DFT results

At the HSE06 level, antisite Pb on the Zr sublattice in PZT 50/50 (space group P4mm, no. 99) shows a transition level above valence band (0/-2) of 2.11 eV and a transition level below conduction band (0/-2) of 1.37 eV.

According to r²SCAN, the F–vacancy pair moving on the O sublattice in monoclinic zirconia (space group P2₁/c, no. 14) (q=+1) has a migration barrier (within the (1 0 0) plane) of 2.48 eV, a top of the highest hop in which the guest moves of 1.98 eV and a upper bound on the migration barrier (in all three dimensions) of 2.90 eV.

According to HSE06, the skutterudite Co₂Ge₃S₃(011̄2) surface (S termination above Ge, from the bulk band edges) has an ionization energy of 5.0 eV.

At the r²SCAN+rVV10 level, MgAu₂HF₁₁ (space group P2₁/c, no. 14) shows a calculated least direct gap with spin-orbit coupling of 2.36 eV.

At the r²SCAN level, a neutral Mg vacancy in MgMo2O7 (space group P21/c) (Mg-rich) shows a formation energy of 9.9 eV.

According to r²SCAN+rVV10 with HSE06 band edges, Ge-site Pm in BaGeSiS₄ (space group P2₁/m, no. 11) has a unpaired electrons outside 4f shells (charge +1) of 0.00, a unpaired electrons outside 4f shells (charge 0) of 1 and a unpaired electrons outside 4f shells (charge -1) of 0.00.

At the r²SCAN level, the (110) surface of CaMg(AsO4)F (space group C2/c) (ending in O over CaAsO) shows an outer atoms move out from slab middle (O) of -0.58 Å.

According to r²SCAN with HSE06 band edges, an interstitial H atom in β-magnesium molybdate (in the growth that favours it most) has a formation energy with Fermi level in mid gap of 0.41 eV.

At the r²SCAN with HSE06 band edges level, interstitial O in Hf₃SiO₈ (space group I4̄2m, no. 121) (in the growth that favours it most) shows a formation energy with Fermi level in mid gap of 1.99 eV.

At the HSE06 level, Cu interstitial migration in zinc-blende gallium phosphide (q=+1) shows a migration barrier (in all three dimensions) of 0.44 eV.

According to r²SCAN, V as a dilute alloying solute in W₃Fe₃N (space group Fd3̄m, no. 227) (remark: it replaces W) has a heat of solution at saturation of 0.85 eV, a change of volume of -1.6 Å³ per solute atom and a solute moment of 0.5 μB.

At the r²SCAN with HSE06 band edges level, O on N's site in Ba4TiN4 (space group P-1) (site 2i at 0.46 0.18 0.13) shows a unpaired electrons (charge +1) of 0.00 and a unpaired electrons (charge 0) of 1.